* Pb2SnSTeSe (#63): DFT (r2SCAN) ΔHf -0.47 eV atom⁻¹
* YAgS2 (#5), (100) slab, 16.6 Å thin film: HISS calculated minimum direct energy gap 2.877 eV
* Co3Ag (#187): EAM (force field) V/N 12.8 Å³/atom
* Pt2NiCu3 (C2/m): PET-OMat-S (machine-learned potential) arithmetic mean of the Voigt and Reuss shear moduli 68.86 GPa, polycrystalline Young's modulus (Hill) 183.4 GPa, Poisson's ratio (Hill) 0.332, polycrystalline longitudinal sound velocity 4.484 km/s, transverse acoustic velocity vT in polycrystalline form 2.251 km/s, Debye temperature (elastic) 319.5 K